DFT results

Ni3PdGe4 (space group Pm) / r²SCAN / shear modulus 64.5 GPa / Young's modulus 169 GPa / Poisson ratio 0.31 / density 8.48 g/cm³ / hydrostatic bulk modulus 145 GPa / universal anisotropy index 1.3
AgGe2As3 (space group Cc) / r²SCAN / shear modulus 28.8 GPa / Young's modulus 75.0 GPa / Poisson ratio 0.30 / density 5.53 g/cm³ / hydrostatic bulk modulus 63.9 GPa / universal anisotropy index 0.61
W2TeSe2S (space group P3m1) / r2SCAN+rVV10 / shear modulus 37.9 GPa / Young's modulus 91.6 GPa / Poisson ratio 0.21 / density 8.99 g/cm³ / hydrostatic bulk modulus 40.2 GPa / universal anisotropy index 4.1
ZrTiZnIn (space group P4mm) / r²SCAN / shear modulus 54.2 GPa / Young's modulus 138 GPa / Poisson ratio 0.28 / density 7.06 g/cm³ / hydrostatic bulk modulus 103 GPa / universal anisotropy index 0.76
Y2Mg3Zn3 (space group R3m) / r²SCAN / shear modulus 36.9 GPa / Young's modulus 91.3 GPa / Poisson ratio 0.24 / density 4.49 g/cm³ / hydrostatic bulk modulus 57.6 GPa / universal anisotropy index 0.56 [expt.: Y2Mg3Zn3 (W phase, Fm-3m): Young's modulus = 56 GPa (phase within cast Mg-Zn-Y-Mn alloy, 5 mN load, nanoindentation)]
Mg2VNi9 (space group P4/mmm) / r²SCAN / shear modulus 91.8 GPa / Young's modulus 234 GPa / Poisson ratio 0.28 / density 7.62 g/cm³ / hydrostatic bulk modulus 174 GPa / universal anisotropy index 1.0
Cu2AgZn6 (space group C2/m) / r²SCAN / shear modulus 38.1 GPa / Young's modulus 103 GPa / Poisson ratio 0.35 / density 8.48 g/cm³ / hydrostatic bulk modulus 112 GPa / universal anisotropy index 6.1
YMnRhSi2 (space group I-4m2) / r²SCAN / shear modulus 83.4 GPa / Young's modulus 208 GPa / Poisson ratio 0.24 / density 6.14 g/cm³ / hydrostatic bulk modulus 135 GPa / universal anisotropy index 0.08
WC-type CrC (space group P-6m2) / r²SCAN / shear modulus 256 GPa / Young's modulus 622 GPa / Poisson ratio 0.21 / density 6.49 g/cm³ / hydrostatic bulk modulus 358 GPa / universal anisotropy index 0.16
Ge3Si2O(PO4)6 (space group P-31c) / r²SCAN / shear modulus 59.9 GPa / Young's modulus 144 GPa / Poisson ratio 0.20 / density 3.14 g/cm³ / hydrostatic bulk modulus 78.4 GPa / universal anisotropy index 0.19
YRuRhGe2 (space group I-4m2) / r²SCAN / shear modulus 76.3 GPa / Young's modulus 195 GPa / Poisson ratio 0.28 / density 8.31 g/cm³ / hydrostatic bulk modulus 147 GPa / universal anisotropy index 0.14
NaNbO3 (space group R3c) / r²SCAN / shear modulus 52.7 GPa / Young's modulus 138 GPa / Poisson ratio 0.31 / density 4.55 g/cm³ / hydrostatic bulk modulus 118 GPa / universal anisotropy index 1.2 [expt.: NaNbO3 (Pbcm): bulk modulus = 157.5 GPa (298 K); NaNbO3 (orthorhombic, Pbcm): density = 4.55 g/cm³]